HSE06 run on LiWO3 (P21/c) finished: theoretical minimum vertical gap between the valence and conduction bands = 1.94 eV, theoretical band gap with SOC = 1.87 eV
HSE06 run on anti-K2NiF4-type Sr4Sb2O finished: theoretical minimum vertical gap between the valence and conduction bands = 1.71 eV
HSE06 run on CdBeTe2 (Pna21) finished: theoretical minimum vertical gap between the valence and conduction bands = 2.68 eV
HSE06 run on Na2Ba3Sr3Ca2B6N12 (R-3m) finished: theoretical minimum vertical gap between the valence and conduction bands = 3.31 eV, theoretical band gap with SOC = 3.29 eV, density ρ = 3.83 g/cc, energy relative to competing phases = 17 meV atom⁻¹
HSE06 run on Mg2GeO4 (Fd-3m) finished: theoretical minimum vertical gap between the valence and conduction bands = 5.19 eV [measured: Mg2GeO4 (spinel, Fd-3m): optical gap 5.1 eV (film, spectroscopic ellipsometry)]
HSE06 run on MgZn2BeTe4 (Pmn21) finished: theoretical minimum vertical gap between the valence and conduction bands = 2.71 eV
HSE06 run on CsGaTeS (Cc) finished: theoretical minimum vertical gap between the valence and conduction bands = 3.37 eV, theoretical band gap with SOC = 3.03 eV
r²SCAN+rVV10 run on K4YBi3S8 (R-3m) finished: theoretical minimum vertical gap between the valence and conduction bands = 1.97 eV
r²SCANh run on Mg23GeN16 (P1) finished: theoretical minimum vertical gap between the valence and conduction bands = 1.95 eV, theoretical band gap with SOC = 1.23 eV, density ρ = 2.90 g/cc, energy relative to competing phases = 73 meV atom⁻¹
HSE06 run on cadmium germanium nitride (I-42d) finished: theoretical minimum vertical gap between the valence and conduction bands = 2.05 eV, density ρ = 6.81 g/cc, energy relative to competing phases = 72 meV atom⁻¹
HSE06 run on GdCuO2 (R-3m) finished: theoretical minimum vertical gap between the valence and conduction bands = 3.99 eV, theoretical band gap with SOC = 3.85 eV
HSE06 run on chalcopyrite InGaAs2 finished: theoretical minimum vertical gap between the valence and conduction bands = 0.76 eV, theoretical band gap with SOC = 0.64 eV, density ρ = 5.44 g/cc, energy relative to competing phases = 9 meV atom⁻¹ [measured: Ga0.5In0.5As (alloy, F-43m): band gap 0.72 eV (polycrystal, 300 K, direct, n = 5e16 to 2.5e18 cm-3, photoconductivity), band gap 0.81 eV]
r²SCANh run on ZnGa3TiN5 (P1) finished: theoretical minimum vertical gap between the valence and conduction bands = 3.55 eV, density ρ = 5.65 g/cc, energy relative to competing phases = 48 meV atom⁻¹
HSE06 run on RbNaCa2I6 (P-31m) finished: theoretical minimum vertical gap between the valence and conduction bands = 5.15 eV
HSE06+D3 run on Cs3CaMgZnAs3 (Aem2) finished: theoretical minimum vertical gap between the valence and conduction bands = 1.84 eV, theoretical band gap with SOC = 1.68 eV, density ρ = 4.69 g/cc, energy relative to competing phases = 16 meV atom⁻¹
HSE06 run on Sr2CaO3 (C2/m) finished: theoretical minimum vertical gap between the valence and conduction bands = 5.01 eV, theoretical band gap with SOC = 4.86 eV
HSE06 run on InSe (Pnnm) finished: theoretical minimum vertical gap between the valence and conduction bands = 1.87 eV, theoretical band gap with SOC = 1.16 eV [measured: InSe (hexagonal layered): smallest direct gap 1.4 eV; InSe (phase not stated): band gap 1.2 eV]
HSE06 run on Be2GaPN4 (Pmn21) finished: theoretical minimum vertical gap between the valence and conduction bands = 6.36 eV, theoretical band gap with SOC = 6.19 eV
HSE06 run on InGa3O3N2 (P63/mmc) finished: theoretical minimum vertical gap between the valence and conduction bands = 2.63 eV, theoretical band gap with SOC = 2.62 eV, density ρ = 6.41 g/cc, energy relative to competing phases = 46 meV atom⁻¹
HSE06 run on caesium tungstate (Pnma) finished: theoretical minimum vertical gap between the valence and conduction bands = 6.56 eV
HSE06 run on Na2SiO3 (Pnma) finished: theoretical minimum vertical gap between the valence and conduction bands = 5.94 eV
HSE06 run on Hf2B2O7 (Pnma) finished: theoretical minimum vertical gap between the valence and conduction bands = 6.58 eV, density ρ = 7.64 g/cc, energy relative to competing phases = 7 meV atom⁻¹
HSE06 run on BiGaO3 (R-3) finished: theoretical minimum vertical gap between the valence and conduction bands = 4.08 eV
HSE06 run on barium monoxide (P4/nmm) finished: theoretical minimum vertical gap between the valence and conduction bands = 4.90 eV [measured: BaO (NaCl type, Fm-3m): smallest direct gap 3.98 eV (single crystal, 2 K, direct gap at X point)]